First-principles data

intermetallic Y₃ScHg₄ [#229]
functional: r2SCAN+SOC
near-Fermi-level density of states (DOS, window half-width ≈ 0.2 eV): 0.775 states/eV per atom

Cr₂PI [#156]
functional: LDA
near-Fermi-level density of states (DOS, window half-width ≈ 0.2 eV): 0.786 states/eV per atom
mean Fermi speed: 1.347 10⁵ m/s

TaMoSTe₃ [#156], -2.4% uniaxial strain along [1-100]
functional: optB88-vdW
near-Fermi-level density of states (DOS, window half-width ≈ 0.2 eV): 0.587 states/eV per atom
E(ε) − E(0): 5.649 meV atom⁻¹
uniaxial stress (tension positive): -2.943 GPa

ordered Si₀.₅Ge₀.₅ [#166]
functional: LDA
near-Fermi-level density of states (DOS, window half-width ≈ 0.2 eV): 0.455 states/eV per atom
mean Fermi speed: 11.07 10⁵ m/s